DFT results

In-Zn-O in the amorphous phase (In:Zn at. ratio 1:1), In atom (bonded to 5 O; to 6 O without the defect; 2.31 Å from the defect) at an O vacancy holding one H (charge -1; as H on metal; the missing O was bonded to 3 In and 1 Zn; nearest metals In at 1.7 Å, In at 2.3 Å, In at 2.5 Å, In at 2.5 Å and Zn at 3.5 Å) by HSE06 on r²SCAN geometries (remark: such values missed their lab check, which had only other elements; a learned potential made the glass; it may ionize in a larger cell; metals trap two of the electrons, and in HSE06 such forms are almost never as stable as charge +1) => ¹¹⁵In NQCC (C_Q) 273 MHz
non-crystalline SiO<sub>2</sub> with 4.1 surface OH per nm², reaction O-H* + O-Zr(C5H5)(NMe2)2* → (O)2Zr(C5H5)(NMe2)* + HNMe2 (later ligand exchange; following O-H* + ZrCp(NMe2)3 → O-Zr(C5H5)(NMe2)2* + HNMe2; the grafted Zr is bonded to one O of the surface), periodic surface cell, 1.45 nm² by rev-vdW-DF2//r²SCAN+rVV10 (remark: r2SCAN+rVV10 missed its lab check on barriers; one patch of a glass that a learned potential made) => activation energy E<sub>a</sub> 0.38 eV, reverse activation barrier measured from the adsorbed final state 0.74 eV, overall reaction barrier, maximum energy rise from any state to a subsequent state, including product desorption 0.50 eV
P42/nmc-phase ZrO<sub>2</sub> with 6.25% Al and 6.25% Gd cation substitution, compensated by vacancies on 3.12% of the O sites, relaxed lattice parameters and positions (zero stress), one Zr<sub>28</sub>Al<sub>2</sub>Gd<sub>2</sub>O<sub>62</sub> SQS, no configurational averaging by DFT (LDA) (remark: not checked against measurements; 4f levels left out) => calculated band gap (counting any defect levels) 3.90 eV
gaseous Rh(OMe)2⁺, rearranged, cation of: dimethoxorhodium by ωB97M-V//ωB97X-D3(BJ) => lowest-energy spin multiplicity 1
a-InGaZnO (In:Ga:Zn = 2:2:1), O atom (bonded to 2 In and 1 Ga at 1.86 to 2.10 Å), defect-free, melt-quenched sample 6 by r²SCAN with semicore states (remark: such values missed their lab check; a learned potential made the glass) => ¹⁷O NMR quadrupolar coupling parameter C_Q 4.87 MHz
otherwise H-terminated Ge(110), band of the Ge-H stretch of GeH bonded to three Ge (2 modes per cell) at the reacting site after the step SiH2Cl2(g) → SiHCl2* + H* (at two bonded surface atoms (bare Ge and bare Ge)), supercell cross-section 1.4 nm² by r²SCAN+rVV10 (remark: not checked against measurements; this method's intensities are noisy on Si and Ge, and weak ones by twofold or more; the product may have lower forms) => integrated IR absorption intensity per cell, polarised along the surface normal 23 km/mol
bare α-Al<sub>2</sub>O<sub>3</sub>(0001) slab, ordered monolayer of the thiol C6H5F9S (R-SH → RS* + H*, R = 1H,1H,2H,2H-perfluorohexyl, H* on a surface anion), 3.41 × 10¹⁴ molecules/cm², 2 per cell by r²SCAN+rVV10 on rev-vdW-DF2 geometries (remark: this kind of calculation missed its lab check; such changes were mostly too negative) => work function change upon coating (vacuum level shift, no band bending) 1.22 eV
C6H6 adsorbed on Mo(321) by detailed balance with unit sticking on rev-vdW-DF2 (remark: this method missed its lab check on binding energies) => log10 of the desorption rate constant in s⁻¹ at 200 °C -9.8, log10 of the desorption rate constant in s⁻¹ at 300 °C -5.1, log10 of the desorption rate constant in s⁻¹ at 400 °C -1.9
TaSi<sub>2</sub> (tantalum disilicide) in P6<sub>2</sub>22, #180, Ta interstitial by LAK + defect scattering theory (remark: not checked against measurements; less reliable, as a host atom has left its site) => orientationally averaged specific residual resistivity (dilute limit) 70.2 μΩ cm per at.%
freestanding Ga<sub>2</sub>O<sub>3</sub> membrane with (-201) faces and 6 cation layers, taken from the β polymorph (C2/m), hkl for a 12.2 × 3.0 × 5.8 Å cell, 2×1 in-plane cell, +4 H<sub>2</sub>O per face per 45 Å² by r²SCAN+rVV10 (remark: not checked against measurements) => energy relative to the bulk β (C2/m) phase and free H2O at 0 K -144.5 meV per cation
a-SiOCN containing 11 at.% H (Si<sub>40</sub>O<sub>40</sub>N<sub>18</sub>C<sub>10</sub>H<sub>14</sub> cell), reaction Si-O + H2O → Si-OH + H-O of one molecule with one Si-O bond, activated complex for one scissile bond of 1.68 Å, chosen for a low-energy TS, Si under attack linked to 2 O and 2 C, leaving-group O linked to 2 Si at 133° to that bond by r²SCAN+rVV10 (remark: the glass is a bond-switching model; the attacked bond doesn't fully break) => attacked-Si Bader charge 3.01 e, net Bader charge on the departing O -1.56 e, Bader charge of the molecule-derived O -1.42 e, AIM charge on the hydrogen atom being transferred 0.65 e
Al<sub>0.75</sub>Sc<sub>0.25</sub>N:Y (16.7 cat%), layered hexagonal structure with the layers fixed flat, lattice-matched in plane to wurtzite (0001), biaxially strained by -3%, one SQS supercell (Al<sub>28</sub>Sc<sub>12</sub>Y<sub>8</sub>N<sub>48</sub>) by DFT-r2SCAN (remark: not checked against measurements) => total energy difference with respect to the wurtzite-phase film 433.3 meV per formula unit
bare Ir(111) surface, surface Ir atom (bonded to 9 Ir, and to S of the adsorbate; 0.1 Å above the adsorbate-free surface's top heavy atom; one of 2 alike) beside intact adsorbed SO2, coverage 0.98 × 10¹⁴ cm⁻² by r²SCAN ΔSCF on r²SCAN+rVV10 geometries => Fermi-referenced Ir 4f7/2 XPS binding energy calibrated to a single measured peak 60.55 eV, ΔE<sub>B</sub>(Ir 4f7/2) relative to the substrate line -0.26 eV, initial-state component of the Ir 4f7/2 binding energy shift with respect to the substrate line -0.41 eV, final-state contribution to the Ir 4f7/2 core-level shift relative to the substrate peak 0.15 eV
Ru (ruthenium metal) in P6<sub>3</sub>/mmc, #194, free-standing (0001) nanofilm (thickness 1.07 nm), 5 atomic planes, ordered array of 7.9 H adatoms per nm² on the upper surface by DFT-r2SCAN => H height above the topmost atom of the film 1.03 Å, shortest H–Ru adsorbate–substrate distance 1.87 Å
SiH<sub>3</sub> adsorption on Si(100)-2×1 with a single Cl on each atom of every dimer, coverage 0.85 per nm², reacted: SiH3Cl (with Cl from the surface, unbound) by RPBE-D3//r²SCAN+rVV10 (remark: not checked against measurements; other products may be lower) => E<sub>ads</sub> for reactive adsorption from the gas phase (negative if exothermic) -0.74 eV
the gas-phase reaction Ru(guan)3 → Ru(guan)2 + guan, guan: N,N'-diisopropyl-2-dimethylamidoguanidinato by ωB97M-V//PBE0-D3(BJ) (remark: not checked against measurements) => ΔH<sub>diss</sub>(298 K) of the bond 269.0 kJ/mol, reaction free energy at 298 K and 1 bar 192 kJ/mol, reaction free energy at 500 K and 1 bar 140 kJ/mol, reaction free energy at 700 K and 1 bar 89 kJ/mol
amorphous InGaZnO4 (cooled at 3 K/ps), Zn atom (bonded to 4 O at 1.91 to 2.14 Å), defect-free, quenched sample 7 by HSE06 on r²SCAN geometries (remark: such values missed their lab check; a learned potential made the glass) => ⁶⁷Zn quadrupolar coupling constant C_Q -20.6 MHz
cubic yttrium(III) oxide, Y-site Sn, charge -1, on the Y site with 6 O at 2.28 Å, atom: Y with 6 O at 2.17 to 2.39 Å, 3.6 Å from the defect by r²SCAN ΔSCF (remark: such values missed their lab check, which had only other elements) => Y 3d binding energy shift with respect to the corresponding site in the pristine bulk -0.47 eV, Y 3d core-level shift with respect to the site-averaged pristine bulk value -0.50 eV, Y 3d BE shift due to initial-state effects, relative to the same lattice site in the pristine bulk -0.42 eV, screening contribution to the Y 3d binding-energy shift with respect to the corresponding site in the pristine crystal -0.05 eV
adsorbate-free anatase TiO<sub>2</sub>(101), ordered monolayer of the phosphonic acid C11H25O4P (R-PO(OH)2 → RPO3H* + H*, R = 11-hydroxyundecyl, H* on a surface anion), 3.45 × 10¹⁴ molecules/cm², 2 per cell by optB88-vdW on rev-vdW-DF2 geometries (remark: this kind of calculation missed its lab check; such changes were mostly too negative) => work function change upon coating (vacuum level shift, no band bending) -1.66 eV
wurtzite indium(III) nitride in P6<sub>3</sub>mc, #186, In-site Cr by DFT-HSE06 (remark: a further charge may be stable; this method missed its lab check) => lowest stable defect charge state 0.00 e
normal spinel magnesium aluminum oxide, interstitial Cl by DFT-r2SCAN (remark: the guest may have taken a host atom's site) => nearest-neighbor Cl-Al distance (charge state 0) 2.29 Å, nearest-neighbor Cl-Al distance (charge state -1) 2.30 Å
one Na atom on free-standing pristine monolayer h-BN, at 6% biaxial tension by RPBE on r²SCAN+rVV10 geometries (remark: not checked against measurements) => energy barrier for passing through the monolayer from the landing site 7.19 eV
amorphous In-Ga-Zn oxide (In:Ga:Zn = 4:2:3), O atom (bonded to 2 In and 2 Zn; 2.72 Å from the defect) at interstitial H (charge -1; as a hydroxyl; nearest metals Zn at 2.3 Å, Zn at 2.3 Å, Zn at 2.5 Å, In at 2.7 Å and In at 3.1 Å) by LAK on r²SCAN geometries (remark: such values missed their lab check; a learned potential made the glass; it may ionize in a larger cell; metals trap two of the electrons, and in HSE06 such forms are almost never as stable as charge +1; the sign means little, as η is near 1) => ¹⁷O NMR quadrupolar coupling parameter C_Q 2.10 MHz
Ga-Zn-O in the amorphous phase (Ga:Zn at. ratio 1:5), Zn atom (bonded to 4 O; 3.94 Å from the defect) at an O vacancy holding one H (charge -1; as H on metal; the missing O was bonded to 2 Ga and 1 Zn; nearest metals Ga at 1.7 Å, Zn at 1.8 Å, Ga at 2.5 Å, Zn at 3.1 Å and Zn at 3.3 Å) by HSE06 on r²SCAN geometries (remark: such values missed their lab check; a learned potential made the glass; metals trap two of the electrons, and in HSE06 such forms are almost never as stable as charge +1) => ⁶⁷Zn quadrupolar coupling constant C_Q 20.7 MHz